First-principles data

water-solvated [Pb(H3SiO4)2(H2O)2] complex, distorted seesaw, singlet, ligand bound by 2 O, protonated at O ×6; ligand, in any protonation state: silicate | B3LYP-D4/C-PCM with no outer waters | O-H bond length of the most positive H: 0.970 Å | zero-point energy: 377.8 kJ/mol | coordination number of Pb: 4
aqueous species Ge(C7H4O3)(OH)4²⁻, octahedral, singlet, ligand bound by 1 carboxyl O and 1 phenolic O; ligand, in any protonation state: salicylate | B3LYP-D4/C-PCM with no outer waters | O-H bond length of the most positive H: 0.968 Å | zero-point energy: 394.8 kJ/mol | coordination number of Ge: 6
aqueous species TiCl(OH)(H2O)4⁺, six-coordinate octahedral, total spin 1/2 | B3LYP-D4/C-PCM with no outer waters | O-H bond length of the most positive H: 0.972 Å | zero-point energy: 290.2 kJ/mol | coordination number of Ti: 6
[Ga(C6H5N3)2(H2O)4]³⁺ dissolved in water, octahedral, singlet, ligand bound by 2 ring N, protonated at ring N ×2; ligand, in any protonation state: benzotriazole | B3LYP-D4/C-PCM with no outer waters | O-H bond length of the most positive H: 0.974 Å | zero-point energy: 839.8 kJ/mol | coordination number of Ga: 6
aqueous species Fe(C2H7NO)(OH)(H2O)2⁺, distorted trigonal bipyramidal, quintet, ligand bound by 1 alcohol OH and 1 amine N, protonated at coordinated alcohol O; ligand, in any protonation state: ethanolamine | B3LYP-D4/C-PCM with no outer waters | O-H bond length of the most positive H: 0.971 Å | zero-point energy: 423.0 kJ/mol | coordination number of Fe: 5
water-solvated [Fe(C2H4NO2)(OH)(H2O)3] complex, octahedral, quintet, ligand bound by 1 amine N and 1 carboxyl O; ligand, in any protonation state: glycinate | B3LYP-D4/C-PCM with no outer waters | O-H bond length of the most positive H: 0.970 Å | zero-point energy: 401.7 kJ/mol | coordination number of Fe: 6
aqueous species TaO(H2SiO4)(OH)3(H2O)²⁻, distorted octahedral, singlet, ligand bound by 1 O, protonated at O ×2; ligand, in any protonation state: silicate | B3LYP-D4/C-PCM with no outer waters | O-H bond length of the most positive H: 0.968 Å | zero-point energy: 267.1 kJ/mol | coordination number of Ta: 6
aqueous [Ce(SO4)(OH)(H2O)7]⁺, tricapped trigonal prismatic, singlet, ligand bound by 1 sulfuryl O; ligand, in any protonation state: sulfate | B3LYP-D4/C-PCM with no outer waters | O-H bond length of the most positive H: 0.970 Å | zero-point energy: 521.9 kJ/mol | coordination number of Ce: 9
aqueous species Mo(SO4)(H2O)5⁺, octahedral, quartet, ligand bound by 1 sulfuryl O; ligand, in any protonation state: sulfate | B3LYP-D4/C-PCM with no outer waters | O-H bond length of the most positive H: 0.974 Å | zero-point energy: 374.1 kJ/mol | coordination number of Mo: 6
aqueous species Ti(SO4)(H2O)5⁺, octahedral, doublet, ligand bound by 1 sulfuryl O; ligand, in any protonation state: sulfate | B3LYP-D4/C-PCM with no outer waters | O-H bond length of the most positive H: 0.973 Å | zero-point energy: 372.3 kJ/mol | coordination number of Ti: 6
water-solvated [RuO2(C2H3O2)(OH)(H2O)] complex, trigonal bipyramidal, triplet, ligand bound by 1 carboxyl O; ligand, in any protonation state: acetate | B3LYP-D4/C-PCM with no outer waters | O-H bond length of the most positive H: 0.975 Å | zero-point energy: 251.4 kJ/mol | coordination number of Ru: 5
aqueous [Ce(C7H3NO4)(H2O)6]⁺, capped square antiprismatic, doublet, ligand bound by 2 carboxyl O and 1 ring N; ligand, in any protonation state: dipicolinate | B3LYP-D4/C-PCM with no outer waters | O-H bond length of the most positive H: 0.970 Å | zero-point energy: 619.7 kJ/mol | coordination number of Ce: 9
[In(C3H4N2)3(H2O)3]³⁺ dissolved in water, octahedral, singlet, ligand bound by 3 ring N, protonated at ring N ×3; ligand, in any protonation state: imidazole | B3LYP-D4/C-PCM with no outer waters | O-H bond length of the most positive H: 0.973 Å | zero-point energy: 773.9 kJ/mol | coordination number of In: 6
aqueous species Fe(C5H8NO4)(OH)(H2O)3⁺, octahedral, sextet, ligand bound by 1 amine N and 1 carboxyl O, protonated at carboxyl O; ligand, in any protonation state: L-glutamate | B3LYP-D4/C-PCM with no outer waters | O-H bond length of the most positive H: 0.972 Å | zero-point energy: 602.5 kJ/mol | coordination number of Fe: 6
aqueous species TiO(C6H4NO2)(OH)3²⁻, distorted octahedral, singlet, ligand bound by 1 carboxyl O and 1 ring N; ligand, in any protonation state: picolinate | B3LYP-D4/C-PCM with no outer waters | O-H bond length of the most positive H: 0.967 Å | zero-point energy: 350.0 kJ/mol | coordination number of Ti: 6
aqueous [Sr(C4H5O6)(H2O)7]⁺, dodecahedral, singlet, ligand bound by 1 carboxyl O, protonated at alcohol O ×2 and carboxyl O; ligand, in any protonation state: L-tartrate | B3LYP-D4/C-PCM with no outer waters | O-H bond length of the most positive H: 0.970 Å | zero-point energy: 700.9 kJ/mol | coordination number of Sr: 8
aqueous species MnBr(H2O)5⁺, high-spin octahedral, S = 5/2 | B3LYP-D4/C-PCM with no outer waters | O-H bond length of the most positive H: 0.971 Å | zero-point energy: 315.7 kJ/mol | coordination number of Mn: 6
aqueous [Au(C2H3O2)(OH)]⁻, linear, singlet, ligand bound by 1 carboxyl O; ligand, in any protonation state: acetate | B3LYP-D4/C-PCM with no outer waters | O-H bond length of the most positive H: 0.969 Å | zero-point energy: 163.6 kJ/mol | coordination number of Au: 2